| Formula | Case | Functional | Remark | Energy change from the isolated neutral site and gaseous HF to the initial state [eV] | Energy of the transition state with respect to the neutral site plus free HF [eV] | Final-state energy relative to the isolated neutral site and gas-phase HF [eV] |
|---|---|---|---|---|---|---|
| a regular Si-O bond near the interface of amorphous SiO2 on amorphous InGaZnO4 | 0.1 Å into the amorphous InGaZnO4 from interface 2, total charge 0, reaction: Si-O + HF → Si-F + H-O | r2SCAN meta-GGA | one path at one site in one model; may include a change elsewhere in the stack; not checked against measurements | -0.09 | 1.36 | 0.16 |